DFT results

According to r2SCAN, Be interstitial in hydrogenated amorphous silicon nitride (a-SiN:H, 20 at.% H) (defect charge +2, E_F at mid-gap, mean over cells (lowest-energy site in each)) (remark: not checked against measurements; the glass is a bond-switching model) has an incorporation energy with respect to bulk Be of 0.83 eV and an incorporation energy relative to an isolated Be atom of -2.97 eV.
At the r2SCAN level, Ru at the Ti position in TiSi (titanium monosilicide) [Pnma] (remark: not checked against measurements) shows a solution energy of Ru relative to bulk Ru and bulk Ti of 1.54 eV.
According to r2SCAN, Ge in an interstitial position in HfN (hafnium nitride) [Fm-3m] (remark: not checked against measurements; it pushes an atom of N off its site) has a heat of solution of Ge from bulk germanium of 8.58 eV.
According to r2SCAN, Si at the B position in HfB₂ (hafnium diboride) [P6/mmm] (element-rich limits at μ_i = μ_i(pure element) or where a vacancy formation energy reaches zero, other compounds neglected) (remark: not checked against measurements; may not be converged with the cell's size) has a solution energy of Si under Hf-rich conditions, relative to bulk Si of 1.21 eV and a solution energy of Si under B-rich conditions, relative to bulk Si of 2.82 eV.